Simulation summary

## ZrV4W (F-43m)
GGA-PBEsol results
remark: doubtful: the average over energy may be far from the value at the Fermi level itself, and can even change the other way
DOS within ~0.2 eV of E<sub>F</sub>: 1.445 states/eV per atom

## Hf2MnRh (P4/mmm), +1.6% uniaxial strain along [110]
r²SCAN results
DOS within ~0.2 eV of E<sub>F</sub>: 0.264 states/eV per atom
energy relative to the unstrained structure: 2.620 meV per atom
uniaxial normal stress (compression negative): 3.283 GPa

## LaNiO<sub>4</sub> (#2), under uniaxial strain of -1% in the [001] direction
GGA-PBEsol results
DOS within ~0.2 eV of E<sub>F</sub>: 0.518 states/eV per atom
spin polarisation near the Fermi level: -79.60 %
largest atomic spin magnetic moment: 0.517 μB
energy relative to the unstrained structure: 0.344 meV per atom
uniaxial normal stress (compression negative): -0.841 GPa

## Sc<sub>3</sub>HfZn<sub>4</sub> (#123)
GGA-PBEsol results
DOS within ~0.2 eV of E<sub>F</sub>: 0.900 states/eV per atom
Voigt–Reuss–Hill shear modulus: 47.73 GPa
E<sub>Hill</sub>: 122.2 GPa
elastic stiffness coefficient c<sub>11</sub>: 122.9 GPa
elastic stiffness coefficient c<sub>12</sub>: 78.52 GPa
elastic stiffness coefficient c<sub>13</sub>: 76.79 GPa

## ScHf<sub>2</sub>Pt<sub>3</sub> (#123)
HISS results
DOS within ~0.2 eV of E<sub>F</sub>: 0.390 states/eV per atom

## W<sub>3</sub>TiCN<sub>3</sub> (#99), in the Hf<sub>3</sub>TiCN<sub>3</sub> lattice
BEEF-vdW results
DOS within ~0.2 eV of E<sub>F</sub>: 0.536 states/eV per atom

## Fe<sub>3</sub>PtMn<sub>2</sub> (#65), in the Fe<sub>3</sub>PtPd<sub>2</sub> lattice
GGA-PBEsol results
remark: doubtful
DOS within ~0.2 eV of E<sub>F</sub>: 1.496 states/eV per atom

## CuAu (P6/mmm)
WC results
DOS within ~0.2 eV of E<sub>F</sub>: 0.328 states/eV per atom

## Co<sub>2</sub>NiAl (#123), uniaxial strain ∥ [110]: -3%, transverse dimensions constant
GGA-PBEsol results
DOS within ~0.2 eV of E<sub>F</sub>: 1.166 states/eV per atom
average band velocity magnitude at E<sub>F</sub>: 1.942 10⁵ m/s
spin polarisation near the Fermi level: -67.43 %
largest atomic spin magnetic moment: 1.257 μB
energy relative to the unstrained structure: 11.66 meV per atom
uniaxial normal stress (compression negative): -11.84 GPa

## V<sub>3</sub>Nb<sub>3</sub>Pt<sub>2</sub> (#25), in the Ta<sub>3</sub>Nb<sub>3</sub>Pt<sub>2</sub> lattice
r²SCAN results
DOS within ~0.2 eV of E<sub>F</sub>: 0.864 states/eV per atom
spin polarisation near the Fermi level: 37.57 %
largest atomic spin magnetic moment: 1.602 μB

## Ca<sub>2</sub>Au<sub>2</sub>PSb (#156), pressurized to 2 GPa
MS2 results
DOS within ~0.2 eV of E<sub>F</sub>: 0.134 states/eV per atom

## YPt<sub>6</sub>B<sub>2</sub> (#191), in the CaPt<sub>6</sub>B<sub>2</sub> lattice
HSE12s results
DOS within ~0.2 eV of E<sub>F</sub>: 0.228 states/eV per atom

## RuCoNiAl<sub>3</sub> (#99), biaxial ε<sub>∥</sub> = +1%, (110) plane
GGA-PBEsol results
DOS within ~0.2 eV of E<sub>F</sub>: 0.406 states/eV per atom
energy relative to the unstrained structure: 2.991 meV per atom
average in-plane stress (σ<sub>xx</sub> + σ<sub>yy</sub>)/2 (tensile > 0): 3.902 GPa

## Sn5C (P3m1)
vdW-DF2 results
DOS within ~0.2 eV of E<sub>F</sub>: 0.332 states/eV per atom

## CaPdNiP<sub>2</sub> (#119)
r2SCAN+SOC results
DOS within ~0.2 eV of E<sub>F</sub>: 0.415 states/eV per atom

## BaCd<sub>5</sub> (#191)
HSE results
remark: doubtful
DOS within ~0.2 eV of E<sub>F</sub>: 0.403 states/eV per atom

## ZrTiPd (#129)
GGA-PBEsol results
DOS within ~0.2 eV of E<sub>F</sub>: 0.834 states/eV per atom

## ZrInSeS (#160)
r²SCAN results
DOS within ~0.2 eV of E<sub>F</sub>: 0.471 states/eV per atom
average band velocity magnitude at E<sub>F</sub>: 4.609 10⁵ m/s
free-carrier plasma energy averaged over all directions: 3.503 eV
in-plane Drude plasma frequency: 4.099 eV
Drude ħω_p (c-axis component): 1.791 eV
orientation-averaged ρλ product: 19.97 10⁻¹⁶ Ω m²

## HfMoS<sub>2</sub>Te<sub>2</sub> (#164)
r2SCAN+rVV10 results
remark: doubtful: it relaxed to a cell whose proportions differ from the given one's by over 8%
DOS within ~0.2 eV of E<sub>F</sub>: 0.455 states/eV per atom
largest atomic spin magnetic moment: 0.006 μB

## V<sub>5</sub>Al (#65), pressurized to 5 GPa
HSE results
DOS within ~0.2 eV of E<sub>F</sub>: 0.565 states/eV per atom

## Mn<sub>2</sub>FeIn (#123)
WC results
DOS within ~0.2 eV of E<sub>F</sub>: 1.037 states/eV per atom
average band velocity magnitude at E<sub>F</sub>: 2.286 10⁵ m/s
spin polarisation near the Fermi level: 18.60 %
largest atomic spin magnetic moment: 2.649 μB

## NbPdPt (#44), in the NbCoPd lattice
r²SCAN results
DOS within ~0.2 eV of E<sub>F</sub>: 0.547 states/eV per atom
average band velocity magnitude at E<sub>F</sub>: 4.516 10⁵ m/s

## Mo3W (Pm-3n)
r2SCAN+SOC results
DOS within ~0.2 eV of E<sub>F</sub>: 0.472 states/eV per atom

## W2SiGe (P2/m)
r²SCAN results
DOS within ~0.2 eV of E<sub>F</sub>: 0.602 states/eV per atom
average band velocity magnitude at E<sub>F</sub>: 7.020 10⁵ m/s
free-carrier plasma energy averaged over all directions: 7.982 eV
orientation-averaged ρλ product: 6.207 10⁻¹⁶ Ω m²

## Fe<sub>3</sub>PbSb<sub>2</sub> (#187)
PBEsol+SOC results
DOS within ~0.2 eV of E<sub>F</sub>: 0.892 states/eV per atom
largest atomic spin magnetic moment: 2.453 μB
maximum magnitude of the site-projected orbital moment: 0.087 μB

## NiAs-type niobium monosulfide (#194)
LDA results
DOS within ~0.2 eV of E<sub>F</sub>: 0.632 states/eV per atom
average band velocity magnitude at E<sub>F</sub>: 5.290 10⁵ m/s

## ZrTa<sub>2</sub>Nb<sub>2</sub> (#12)
GGA-PBEsol results
DOS within ~0.2 eV of E<sub>F</sub>: 1.547 states/eV per atom
Voigt–Reuss–Hill shear modulus: 39.60 GPa
E<sub>Hill</sub>: 110.0 GPa
ν<sub>H</sub>: 0.388
longitudinal wave velocity of the polycrystalline aggregate: 4.331 km/s
transverse elastic wave velocity in the polycrystal: 1.850 km/s

## Y3HfZn4 (P4/mmm), on the lattice of Sc3HfZn4
r2SCAN+SOC results
DOS within ~0.2 eV of E<sub>F</sub>: 0.846 states/eV per atom

## MgCuZnCdSe4 (I-4), at 2 GPa
GAM results
DOS within ~0.2 eV of E<sub>F</sub>: 0.770 states/eV per atom

## MgCoO<sub>2</sub> (#123)
BLYP results
remark: not the ground state
DOS within ~0.2 eV of E<sub>F</sub>: 0.972 states/eV per atom
average band velocity magnitude at E<sub>F</sub>: 1.643 10⁵ m/s
spin polarisation near the Fermi level: -64.33 %
largest atomic spin magnetic moment: 2.023 μB

## Hf<sub>4</sub>VRu (#123)
optPBE-vdW results
remark: not the ground state
DOS within ~0.2 eV of E<sub>F</sub>: 1.248 states/eV per atom
spin polarisation near the Fermi level: 0.66 %
largest atomic spin magnetic moment: 1.641 μB

## V<sub>4</sub>C<sub>2</sub>SSe (#187), in the Ti<sub>4</sub>C<sub>2</sub>SSe lattice
HSE results
DOS within ~0.2 eV of E<sub>F</sub>: 0.263 states/eV per atom